Calculated properties

| formula | symmetry | functional | result |
|---|---|---|---|
| CsPbTaO4 | P21/m | r2SCAN+rVV10 shifted to the HSE06 gap | long-wavelength refractive index 1.91; electronic part of the relative permittivity (εel) 3.66; index of refraction at 589 nm 1.96; optical birefringence (λ → ∞) 0.058; Δn(589 nm) 0.069; Vd 28 |
| Cl4 F2 Re1 Tl2 | No. 12 | r2SCAN+rVV10 shifted to the HSE06 gap | long-wavelength refractive index 2.02; electronic part of the relative permittivity (εel) 4.09; index of refraction at 589 nm 2.09; optical birefringence (λ → ∞) 0.186; Δn(589 nm) 0.218; Vd 19 |
| Li3OsH7 | Cm | r2SCAN shifted to the HSE06 gap | long-wavelength refractive index 2.01; electronic part of the relative permittivity (εel) 4.03; index of refraction at 589 nm 2.06; optical birefringence (λ → ∞) 0.056; Δn(589 nm) 0.062; Vd 30 |
| Br1 O3 Sc1 Se1 | No. 62 | r2SCAN shifted to the HSE06 gap | long-wavelength refractive index 1.97; electronic part of the relative permittivity (εel) 3.89; index of refraction at 589 nm 2.02; optical birefringence (λ → ∞) 0.091; Δn(589 nm) 0.100; Vd 27 |
| RbNa2VS4 | I-42m | r2SCAN+rVV10 shifted to the HSE06 gap | long-wavelength refractive index 2.17; electronic part of the relative permittivity (εel) 4.72; index of refraction at 589 nm 2.43; optical birefringence (λ → ∞) 0.022; Δn(589 nm) 0.001; direct absorption onset at α = 1 μm⁻¹ 2.41 eV |
| Ce2 Rb1 S8 Sb1 | No. 8 | r2SCAN+rVV10 shifted to the HSE06 gap | long-wavelength refractive index 2.64; electronic part of the relative permittivity (εel) 6.99; index of refraction at 589 nm 3.42; optical birefringence (λ → ∞) 0.387; Δn(589 nm) 0.862; direct absorption onset at α = 1 μm⁻¹ 1.95 eV |
| Ba2CaCoFe2F14 | C2/c | r2SCAN+U shifted to the HSE06 gap | long-wavelength refractive index 1.56; electronic part of the relative permittivity (εel) 2.44; index of refraction at 589 nm 1.58; optical birefringence (λ → ∞) 0.003; Δn(589 nm) 0.003; Vd 51 |
| C28H24O4 | No. 2 | r2SCAN+rVV10 shifted to the HSE06 gap | long-wavelength refractive index 1.83; electronic part of the relative permittivity (εel) 3.36; index of refraction at 589 nm 1.95; optical birefringence (λ → ∞) 0.326; Δn(589 nm) 0.514; Vd 6.7 |